[BEEF-vdW on rev-vdW-DF2 geometries] unmodified HfO₂(001) in the monoclinic phase, ordered monolayer of the carboxylic acid C7H5F9O2 (R-COOH → RCOO* + H*, R = 1H,1H,2H,2H-perfluorohexyl, H* on a surface anion), packing density 2.53 molecules/nm², 2 per supercell (remark: this kind of calculation missed its lab check; such changes were mostly too negative; the surface may rebuild to a lower form; includes a rearrangement of the surface): coating-induced work function change Δφ from the vacuum level shift under flat-band conditions = -1.23 eV
[r2SCAN with a full core hole] amorphous In-Ga-Zn-O (In:Ga:Zn = 2:3:1), O atom (neighbours Ga at 1.84 Å (which has 4 O), Ga at 1.86 Å (4 O), Zn at 2.01 Å (5 O)), quenched structure 3, no defects, broadening of 1 eV, energy axis shifted so the ZnO peak matches experiment (remark: not checked against measurements; a learned potential made the glass): oxygen K-edge photoabsorption cross section at peak 1 of 3 = 0.83 Mb, peak absorption cross section at the oxygen K edge (2nd peak out of 3) = 1.24 Mb, oxygen K-edge X-ray absorption cross section at peak 3 of 3 = 0.39 Mb
[r2SCAN+rVV10] MeOH adsorbed on GaN(0001), with H on three in four of the top Ga atoms, coverage 0.95 per nm², intact (remark: the slab has an unscreened polarization field): adsorbate net charge from Bader analysis = 0.03 e, change in vacuum level on adsorption = -0.85 eV
[r²SCAN] hafnium-doped α-Ga₂O₃ (R-3c), 3.12% Ga-site substitution, 1.3×10²¹ cm⁻³, neutral dopants in a periodic supercell, undoped r2SCAN lattice parameters, without SOC (remark: the same calculation in HSE06 missed its lab check): calculated E_g(charged) − E_g(neutral) for the undoped host with as many extra electrons in jellium = -0.018 eV, optical effective mass for the same electron doping modelled by a uniform neutralising background instead of dopants = 0.437 m₀, unscreened ħω_p (undoped host, same electron count, jellium background) = 2.02 eV
[PBEsol + Landauer transport] N at the grain boundary of a Σ7 (321)[1̄11] symmetric tilt bicrystal of bcc W, solute in interstitial positions, 2.66 per nm² of boundary area (remark: the same calculation in r2SCAN missed its lab check on pure metals' clean boundaries; may not be converged): Δγ_GB (specific resistance change from the clean GB) = 0.21 fΩ m², AR = 1.31 fΩ m², average probability of electron reflection = 54.5 %, specific Landauer conductance (per unit area) = 0.4153 ×10¹⁵ S/m²
[r²SCAN] alpha-SnO, In dopant on a Sn site paired with a N dopant on an O site, charge -1, Cs symmetry, local vibrational mode: the highest of 2: mode kinetic energy fraction on the defect N = 0.77, angle between the c axis and the displacement of the defect N atom = 89 °
[HSE06] H-occupied O vacancy in amorphous In-Si oxide with In:Si = 5:1, mean over 4 sites with 4 In around the site, Fermi level at the conduction band minimum, against ½O2 and ½H2 (remark: a learned potential made the glass; not checked against measurements): formation energy at charge +1 = 2.86 eV
[PBEsol on HSE06 geometries] 4H-SiC in P63mc, C on Si's site next to vanadium (V, which isn't a vacancy) on Si's site, 4H polytype, charge -1, spin 1, on the quasi-cubic site of Si and the quasi-cubic site of Si, about C1 symmetry, nucleus: Si with 4 C at 1.83 to 1.90 Å, 3.13 Å from the atom with the most spin (remark: the isotropic part lacks core polarization): ²⁹Si Fermi contact term = -28.3 MHz, b(²⁹Si) (A∥ = a + 2b) = -0.92 MHz
[DD-r2SCAN] sinoite (Si₂N₂O), antisite O on the N sublattice, μ_tot(q = -1) = 0 μB, μ_tot(q = -2) = 1 μB, q = -2 in a metastable atomic configuration (remark: one charge is never the lowest (negative U); such values missed their lab check): vertical electron photoionization energy of the defect in charge state -2 = 2.31 eV, vertical optical emission energy, defect to valence band, charge -2 before capture = 5.74 eV
[r²SCAN] amorphous In-Ga-Zn-O (In:Ga:Zn = 1:3:2), O atom (bonded to 2 In and 1 Ga at 1.86 to 2.15 Å), no defects, quench #8 (remark: such values missed their lab check; a learned potential made the glass): oxygen-17 quadrupolar coupling C_Q = 4.82 MHz, asymmetry parameter η of the electric field gradient tensor = 0.38
[r²SCAN] IrAl in Pm3̄m, cubic, Nb dopant on an Ir site: q_Bader(Nb) = -0.44 e, local magnetic moment on Nb = 1.07 Bohr magnetons, trace of the relaxation volume tensor = 5.8 Å³, closest Nb-Al contact = 2.63 Å, closest Nb-Ir contact = 3.02 Å
[rev-vdW-DF2] reaction SiH₃CH₃* → CH₃* + SiH₃* on Ni/Si-terminated NiSi(111) precovered with 1.9 (Cp) per nm², in-plane cell area 1.54 nm² (remark: this method missed its lab check on clean surfaces' barriers; the clean surface was searched harder than the layer; only an estimate, as no saddle converged; the clean surface's cell may differ in width; it binds differently on the clean surface): ΔΔE_TS (covered − clean, each vs. gas phase) = -0.33 eV
[PBEsol ΔSCF on HSE06 geometries] Si₃N₄/Si(001), Si atom (bonded to 3 Si at 2.36 to 2.50 Å; 2.1 Å from the defect's centre; 8.2 Å into the Si from the other interface) at a Si vacancy (charge 0; 9.3 Å into the Si from the interface) in a stack (remark: atoms' shifts narrowly missed their lab check; one small model of the interface; the frozen core made Si's shifts 12% too large in test molecules): Si 2p BE shift vs. the same atom without the defect = -0.07 eV, Si 2p initial-state shift referenced to the same atom without the defect = 0.42 eV, Si 2p chemical shift due to final-state effects, relative to the same atom in the defect-free system = -0.49 eV
[HSE06] cubic Y₂O₃ in Ia3̄, cubic, Si dopant on an Y site paired with H in an interstitial position, charge +1, spin 1/2, on the Y site with 6 O at a mean 2.28 Å, about C1 symmetry, nucleus: Si with 3 O at 1.66 to 1.67 Å, part of the defect and with the most spin (remark: this charge is never the stable one; the isotropic part lacks core polarization): ²⁹Si A-tensor principal component of least magnitude = -814 MHz, middle principal silicon-29 HFC value by magnitude = -815 MHz, ²⁹Si principal hyperfine coupling constant of largest magnitude = -962 MHz
[r²SCAN] amorphous In-Ga-Zn-O (In:Ga:Zn = 2:1:1), O atom (neighbours Zn at 2.01 Å (which has 4 O), In at 2.16 Å (5 O), In at 2.23 Å (5 O), In at 2.31 Å (6 O); 2.75 Å from the defect) at an O vacancy with one H 2.3 Å away (charge 0; as H on metal; the missing O was bonded to 4 In; the metals nearest to the vacant site are In at 1.9 Å, In at 2.3 Å, In at 2.6 Å, In at 2.8 Å and In at 3.5 Å) (remark: not checked against measurements; a learned potential made the glass; this form is never the stable one in HSE06): Fermi contact coupling A_iso of ¹⁷O = -37.9 MHz, smallest-magnitude ¹⁷O A-tensor principal component = -31.9 MHz, intermediate-magnitude ¹⁷O A-tensor principal component = -32.6 MHz, ¹⁷O hyperfine principal value (largest in magnitude) = -49.1 MHz
[ωB97M-V/SMD//B3LYP-D4] aqueous reaction of HCl with Sn(OH)₃-NHSn(OH)₃ (a model cluster for the oxidised surface of tin nitride) that breaks the Sn–N bond, route starting with metal binding of the new group, in 1 M pre-associated etchant with 3 extra explicit solvent waters (remark: this method missed its lab check; the change with temperature is unreliable; the metal has fewer neighbors than in many solids, so may react far more easily than its film; the metal may hold too few waters; ωB97M-V's barriers on metals are below measured ones; forms with a further bridge, which can be much lower, were left out): largest free energy barrier at 80 °C measured from the reactants or any preceding minimum = 72.4 kJ/mol, log10 of the pseudo-first-order Eyring rate constant per bond in s⁻¹ at 80 °C and 1 mol/L preassociated etchant = 2.2
[r²SCAN] substitutional Si_Co at the coincidence boundary between B20 CoSi (001) and Ru (0001), area per antisite 0.96 nm², commensurate at 5:15 surface cells, twist angle of 11.6°, in-plane strains of 2.5% and -1.4% in Ru (remark: not checked against measurements; an idealized interface, with no sites tried inside the Ru; r2SCAN probably overstates its magnetism; the host has moments that may be an artifact; the interface was relaxed in a higher electronic state; the conductor would break within itself first): free-surface segregation energy from a substitutional site in bulk CoSi (negative if bound) (antisite atom on the Ru fracture surface) = -2.93 eV
[r²SCAN] alpha-Al₂O₃, Mg dopant on an Al site paired with a N dopant on an O site, ground-state configuration in each charge state (remark: not checked against measurements): trace of the relaxation volume tensor for q = -1, E_F at the VBM = 6.9 Å³, relaxation volume ΔV_rel of the -1 charge state, Fermi energy at the conduction band edge = -1.1 Å³
[r2SCAN+rVV10] polar orthorhombic (Pca21) ZrO2 with Al on 6.25% of the cation sites and Ta on 6.25% of the cation sites, (001) film at -2% biaxial strain, one quasi-random Zr28Al2Ta2O64 cell, uniform polarization reversal with oxygen crossing the cation planes, through Pbcm (remark: not checked against measurements): transition-state energy for polarization switching, relative to the initial polar state = 108.8 meV per formula unit, energy of the polarization-reversed state with respect to the starting state, for a fixed dopant arrangement = 0.9 meV per formula unit, half the switched polarization along c = 69.8 μC cm⁻²
[rev-vdW-DF2] CH3 adsorbed on Mo(110) precovered with 1.1 PhMe per nm², in-plane cell area 1.75 nm² (remark: this method missed its lab check on clean surfaces; the clean surface's cell may differ in width): adsorption energy penalty vs. the clean surface (positive = weaker binding) = 0.03 eV
[r2SCAN-D4//ωB97X-D3(BJ)] gas-phase dissociative electron attachment e⁻ + Pt(CO)3(NMe3) → Pt(CO)3⁻ + NMe3 (remark: not checked against measurements): thermodynamic threshold (T = 0 K) = -1.11 eV
[harmonic transition-state theory on RPBE//rev-vdW-DF2] the reaction CH3C(CH)CH3* → CH3C(C)CH3* + H* on Al/Ru-terminated RuAl(110): log10 k_fwd (s⁻¹) at 200 °C = 11.8, log10 k_fwd (s⁻¹) at 300 °C = 12.1, log10 k_fwd (s⁻¹) at 400 °C = 12.4, common logarithm of the rate constant of the back reaction in s⁻¹ per site, at 300 °C and unit coverages = 5.5
[r2SCAN ΔSCF] amorphous indium gallium oxide with an atomic In:Ga ratio of 1:5, O atom (of a hydroxyl; neighbours Ga at 1.93 Å (which has 4 O), In at 2.16 Å (6 O); H at 0.979 Å; 0.98 Å from the defect) at interstitial H (charge -1; as a hydroxyl; nearest metals In at 2.5 Å, Ga at 2.6 Å, Ga at 2.6 Å, In at 3.0 Å and Ga at 3.2 Å) (remark: a learned potential made the glass; metals trap two of the electrons, and in HSE06 such forms are almost never as stable as charge +1; without the cell's charged background, about 0.2 eV higher per unit of positive charge): ΔE_B(O 1s) with respect to the pristine-film O average = 0.87 eV
[ωB97M-V/C-PCM//B3LYP-D4] reaction of HF with GeH₂(OH)–SeGeH₃ (model compound for GeSe) that cleaves the Ge–Se linkage in aqueous solution, 3 additional explicit water molecules, 1 M etchant, associative mechanism (remark: this method missed its lab check): Gibbs free energy of association of the separated reactants into the reactant complex at 25 °C = 27.4 kJ/mol, G_rel of the 1st TS (Ge–F formation with 2-fold H transfer, 25 °C, separated reactants as reference) = 63.3 kJ/mol, Gibbs free energy change for forming the intermediate adduct from the separated reactants at 25 °C = 59.2 kJ/mol, Gibbs energy of the Ge–Se cleavage transition state (TS2) at 25 °C measured from the reactants at infinite separation = 76.4 kJ/mol, relative Gibbs energy of the post-reaction complex (25 °C, separated reactants as zero) = 45.2 kJ/mol
[HSE06] BN in F4̄3m, cubic, Si dopant on a B site paired with a vacant B site, charge state +1, total spin 3/2, point group approx. Cs: total spin-up minus spin-down population of the B atoms = -0.04 electrons, total spin-up minus spin-down population of the N atoms = 3.04 electrons, total spin-up minus spin-down population of the Si atoms = 0.00 electrons
[optB88-vdW//rev-vdW-DF2] SiH₂Cl₂/CoSi(100) adsorption system (Co/Si-terminated, 3.4 CH₂CHCH₂/nm² preadsorbed), in-plane cell area 1.17 nm² (remark: the same calculation in rev-vdW-DF2 missed its lab check on clean surfaces; the layer rearranges into a higher form than its reference, and a lower one may exist; an adsorbed state may be short-lived; it may split as it lands): adsorption energy E_ads (negative = bound) = -1.02 eV, adsorption energy penalty vs. the clean surface (positive = weaker binding) = 0.58 eV
[r2SCAN+rVV10] enol form of acetylacetone adsorbed on the clean ZrN(100) surface, adsorbed as the whole molecule, 0.73 per square nanometre: adsorbate net charge from Bader analysis = -1.38 e, ΔΦ_ads = 0.39 eV
[HSE06] monoclinic Ga₂O₃, Ag dopant on a Ga site, charge +1, spin 1/2, on the Ga site with 6 O at a mean 2.00 Å, about C1 symmetry, nucleus: Ga with 6 O at 1.93 to 2.04 Å, 4.97 Å from the atom with the most spin (remark: the isotropic part lacks core polarization): ⁶⁹Ga A-tensor eigenvalue of least magnitude = -20.3 MHz, gallium-69 hyperfine parameter along the principal axis of second-strongest coupling = -22.0 MHz, largest-magnitude principal value of the ⁶⁹Ga hyperfine tensor = -22.2 MHz
[r2SCAN+rVV10] substitutional Y_Hf defect at the (010) 180° domain wall of Pca2_1 HfO₂, same tetragonal pattern either side, aligned polar layers, biaxial strain of +1% across the polar axis, charge state -1, defect position (0, 0, 0) relative to the non-polar parent cell, one defect per 53 Å² of wall, wall stepping with oxygen held in its cation tetrahedron (remark: not checked against measurements): energy barrier for moving the defect-free domain wall over the same wall area = 0.315 eV
[detailed balance with unit sticking on optB88-vdW//rev-vdW-DF2] H₂O/HfN(100) with mixed Hf/N termination (remark: the same calculation in rev-vdW-DF2 missed its lab check on binding energies): log10(k_d/s⁻¹) for desorption at 200 °C = 6.9, log10(k_d/s⁻¹) for desorption at 300 °C = 8.2, log10(k_d/s⁻¹) for desorption at 400 °C = 9.2
[r²SCAN] cubic Sc₂O₃, N dopant on an O site paired with a N dopant on an O site, q = +1, point group C2: bond length r(N–N) in the defect center = 1.369 Å, net integrated spin magnetization = 1 Bohr magnetons
[HSE06] MgO, N dopant on an O site paired with a N dopant on an O site, charge +3, spin 1/2, about C2v symmetry, nucleus: O with 6 Mg at 2.07 to 2.15 Å, 2.87 Å from the atom with the most spin, mean of 4 alike: ¹⁷O principal hyperfine coupling constant (smallest in magnitude) = -1.63 MHz, principal component of A(¹⁷O) with the second-largest magnitude = -1.66 MHz, ¹⁷O principal hyperfine coupling constant (largest in magnitude) = -5.72 MHz, core-polarization contribution to the ¹⁷O isotropic hyperfine coupling constant = 0.87 MHz